With r2SCAN+rVV10, we obtain for the 119Sn Mössbauer parameters of AsFrSn in P63mc, No. 186 a tin isomer shift referenced to SnO2 or CaSnO3 of 2.45 mm/s, a Sn Mössbauer ΔE_Q of 1.27 mm/s, a Sn-site V_zz of -15.3 ×10²¹ V/m² and an asymmetry parameter η of the Sn EFG tensor of 0.00.

Calculations on Au3Ba2Sn in Imm2, No. 44 with DFT-r2SCAN yield a σ_abs/V for a small spherical nanoparticle in water at λ = 400–700 nm of 26 μm²/μm³ and a σ_abs/V for a small spherical nanoparticle in water at λ = 700–1350 nm of 8.7 μm²/μm³.

With r2SCAN+U shifted to the HSE06 gap, we obtain for H3La3O8V in P21/m, No. 11 an optical absorption edge at 1 μm⁻¹ (direct transitions only) of 4.18 eV, a computed optical absorption onset relative to E_g of 0.71 eV, an optical absorption edge at 10 μm⁻¹ (direct transitions only) of 6.15 eV, an α_dir(589 nm) of 0.00 per μm and an ideal solar conversion efficiency of a 0.5 micron thick PV cell without phonon-assisted absorption of 0.3 %.

Calculations on Ba4Bi2S in I4/mmm, No. 139 with r2SCAN+rVV10 yield an E_above_hull of 96 meV per atom, an E_coh of 3.88 eV per atom, a calculated density of 5.36 g cm⁻³ and a formation energy with SOC of -1.432 eV per atom.

With r2SCAN+rVV10, we obtain for K2TlIrBr6 in R-3 a number of 3p electrons per potassium atom in filled states of 6.0, an occupied K 3p band center relative to the valence band maximum of -13.15 eV, a number of 6s electrons per thallium atom in filled states of 1.9, an occupied Tl 6s band center relative to the valence band maximum of -4.23 eV, a number of 6p electrons per thallium atom in filled states of 0.9 and a number of 5d electrons per iridium atom in filled states of 7.6.

With DFT-r2SCAN, we obtain for Ca3Mg9Pd2 in Immm, No. 71 a formation energy per atom of -0.20 eV per atom.

With DFT-r2SCAN, we obtain for B2Ca2Pd6PtSr in R-3m, No. 166 a bandwidth of hyperbolic dispersion of 0.00 eV and an average interband ε₂ between 800 and 2500 nm of 42.

Calculations on Br4CsCuLi in P-1, No. 2 with DFT-HSE06 yield a computed minimum direct energy gap of 2.13 eV.

With DFT-r2SCAN, we obtain for In4Pd15Zr in P4/mmm, No. 123 a plasma frequency of 3.50 eV, a r.m.s. Fermi speed of 3.48 ×10⁵ m/s, an interconnect figure of merit ρλ of 16.6 ×10⁻¹⁶ Ω m², an ω_p,min of 2.14 eV, a largest principal plasma frequency of 4.01 eV and a ρ_0λ along the best axis of 13.4 ×10⁻¹⁶ Ω m².

Calculations on KLiTe3U in Cmcm, No. 63 with r2SCAN+rVV10 yield a ⟨q_Bader⟩(K) of 0.82 e, a ⟨q_Bader⟩(Li) of 0.86 e, a ⟨q_Bader⟩(U) of 1.79 e and a ⟨q_Bader⟩(Te) of -1.16 e.

With DFT-r2SCAN, we obtain for Pd2Si2Zn in C2/m, No. 12 a nearest-neighbour spacing d(Si–Si) of 2.43 angstrom, a distance between the nearest palladium and silicon atoms of 2.45 angstrom and a distance between the nearest palladium and zinc atoms of 2.60 angstrom.

With r2SCAN+U, we obtain for MgNiO4Rh in Imma, No. 74 a DOS at E_F of 0.42 per eV per atom.